{"compound": "single Mo adatom at a close-packed step on Mo(110) with 50% Ta in the edge row, at every other site", "method": "r2SCAN+rVV10", "remark": "the slab's magnetism may be an artefact; the added element's arrangement is assumed", "nearest-neighbor Mo distance at the step foot [Å]": 2.39, "Bader partial charge at the base of the step [e]": -0.19, "absolute value of the Hirshfeld magnetic moment at the step's foot [μ_B]": 0.00}